DFT results

When CaBiO2I [I4mm, no. 107] is calculated with DFT-r2SCAN, the atomic volume is 21.5 Å³/atom.
When a two-dimensional crystal of OsO2Cl2 [I4/mmm, no. 139] (3-layer stack) is calculated with r2SCAN+D3(BJ) (remark: doubtful), the cleaving energy is 0.34 J/m².
When WCr5 [C2/m, no. 12] is calculated with r2SCAN+rVV10, the formation energy per atom is 0.26 eV atom⁻¹.
We ran DFT-PBEsol on the (100) surface of BaEr2NiO5 [Immm] (3.7 Å film) and found that its EA is 3.38 eV.